First-principles data

DFT-r2SCAN gives Tl₃RbS₂ (space group P4̄m2, tetragonal) (under 0.5 GPa) (remark: without LO-TO splitting) a maximum zone-center phonon frequency (no LO-TO splitting) of 183 cm⁻¹. PET-MAD-S 1.6 (machine-learned potential) gives W₃VCN (space group Imm2, orthorhombic) (under biaxial strain of +3% in the (010) plane, other dimensions fixed) (remark: without LO-TO splitting) a maximum zone-center phonon frequency (no LO-TO splitting) of 673 cm⁻¹. MACE-MPA-0 (machine-learned potential) gives Sr₂AgAl (space group P4/mmm, tetragonal) (remark: without LO-TO splitting) a maximum zone-center phonon frequency (no LO-TO splitting) of 165 cm⁻¹. DFT-PBEsol gives KNa3Se2 (space group P-4m2) (remark: without LO-TO splitting) a maximum zone-center phonon frequency (no LO-TO splitting) of 202 cm⁻¹.